rhombohedral LaAlO3 in R-3c, Ca on La's site next to Ca on La's site / HSE06 (remark: the host may rearrange around Ca_La–Ca_La(0)) / pairing energy ((Ca_La-Ca_La)^{0} from Ca_La^{0} + Ca_La^{0}, energy cost of separating the pair) 0.57 eV